Computed values

[SOGGA11] Y₃Sc₃In₂N₈ [#6], neutral interstitial yttrium (Yᵢ), 32 atoms per supercell: calculated largest Eg near the Fermi energy = 1.023 eV, calculated ε(lowest unoccupied) − ε(highest occupied) = 0.000 eV
[r²SCAN] IrPdZnSn [I-4m2]: lattice constant a = 4.156 Å, lattice constant c = 7.202 Å, density ρ = 12.89 g/cm³, ⟨dNN⟩ = 2.750 Å, minimum distance between any two atoms = 2.750 Å
[HSE12s] (110) YZr₂Ga surface [#63], d_slab = 8.3 Å (remark: doubtful: it includes the strain energy of another functional's geometry): E_surf = 1.58 J m⁻²
[SevenNet-l3i5 (machine-learned potential)] ZrTiB [#8]: E_form = -0.45 eV/atom
[r²SCAN+D3(BJ)-ATM+SOC] LaIrZn [P-6m2], (11-20) surface, 8.6 Å film: E_surf = 1.26 J m⁻²
[HSE] (010) Ru₃CuAl₈ surface [#71], d_slab = 12.5 Å (remark: doubtful: it includes the strain energy of another functional's geometry): E_surf = 1.64 J m⁻²
[r²SCAN+rVV10] Fe₂Co₃Ni₄ [#12]: mean density of states in a window of roughly ±0.2 eV centred on EF = 0.656 states/eV per atom, electron spin polarization in an energy window around EF = -59.30 %, highest spin moment of any atom = 3.027 μB
[HSE06+D3(BJ)] NbMo₂Se₄Te₂ [#8]: mean density of states in a window of roughly ±0.2 eV centred on EF = 0.410 states/eV per atom
[GGA-PBEsol] PbZn₂CdSSe₃ [#25]: mean atomic volume = 26.4 Å³/atom
[DD-r²SCANH] Mg₂Cd₃Zn₃O₈ [#6], neutral antisite zinc on the magnesium sublattice (ZnMg) (site 1 of 2), 32 atoms per supercell: calculated largest Eg near the Fermi energy = 2.776 eV, calculated ε(lowest unoccupied) − ε(highest occupied) = 2.776 eV
[HSE] HfMoSb [#139]: B0 = 110 GPa
[GGA-PBEsol] CaCu₃PdZn₂ [#42]: mean atomic volume = 14.9 Å³/atom
[HSE] (100) Cd₂Zn₃S₂Se₃ surface [#44], d_slab = 4.0 Å: E_surf = 0.28 J m⁻²
[r²SCAN] RhBi2 [P21/c], (001) surface, 6.2 Å film: work function = 3.86 eV
[r²SCAN] (112̄0) MnSe surface [#194], d_slab = 3.8 Å (remark: not the ground state; doubtful: it includes the strain energy of another functional's geometry): E_surf = 0.19 J m⁻²
[PET-MAD-S 1.6 (machine-learned potential)] Mg3RhGa2 [Immm], (010) surface, 8.8 Å film: E_surf = 1.06 J m⁻²